Interstitial B in ZnInGaO4 in R3m (ordered model, charge +3) was studied in HSE06, where its nearest-neighbor B–O distance equals 1.37 Å, its spring constant for stretching between boron and the closest oxygen atom equals 26.5 eV/Å², its boron–oxygen separation for the 2nd to 3rd closest neighbouring oxygen atoms equals 1.40 Å, its B–O stretching force constant for the 2nd to 3rd nearest O atoms equals 21.0 eV/Å², its shortest B–Zn distance around B (×2) equals 2.41 Å and its k$_{stretch}$(B–Zn) for the 2 nearest Zn atoms equals 5.0 eV/Å².